Calculated properties

- TaRhPt2 in P4/mmm: DFT-PBEsol formation energy per atom -0.7 eV per atom
- Mo₅Ta₂ in I4/mmm, tetragonal: PET-MAD-S 1.6 (machine-learned potential) formation energy per atom -0.1 eV per atom
- InGaBi2O8 in P-1: DFT (r2SCAN) formation energy per atom -1.3 eV per atom
- TaHf₃CN₃ in Pm3̄m, cubic: DFT (LDA) formation energy per atom -1.7 eV per atom
- CuCs₃F₆ in P1̄, triclinic: DFT (r2SCAN) formation energy per atom -2.6 eV per atom
- Cd₃PClI₂ in Pm, monoclinic: AM05 formation energy per atom -0.5 eV per atom
- RhTa in Cmcm, orthorhombic: MACE-MPA-0 (machine-learned potential) formation energy per atom -0.5 eV per atom
- CuPtY₂ in P4/mmm, tetragonal: DFT-PBEsol formation energy per atom -0.7 eV per atom
- In₂Ni₄Rh₂BC in I4/mmm, tetragonal: DFT (r2SCAN) formation energy per atom -0.2 eV per atom
- MoMnN₂ in P6₃/mmc, hexagonal: DFT-PBEsol (remark: not the ground state) formation energy per atom -0.4 eV per atom
- Pt₂Ta₅Zr in P4̄m2, tetragonal: hybrid DFT (HSE06) (remark: doubtful: it includes the strain energy of another functional's geometry) formation energy per atom -0.5 eV per atom
- NiRh₅ in P4/mmm, tetragonal: SevenNet-0 (machine-learned potential) formation energy per atom 0.1 eV per atom
- Ga3AlP4 in P3m1: DFT (r2SCAN) formation energy per atom -0.6 eV per atom
- AgPtY in Cmcm, orthorhombic: PET-OMat-S (machine-learned potential) formation energy per atom -0.8 eV per atom
- Cd2PdPtH8 in C2/m: hybrid DFT (HSE06) formation energy per atom 0.0 eV per atom
- Zn₄BeMgSe₂Te₄ in Cm, monoclinic: r2SCAN-L formation energy per atom -0.7 eV per atom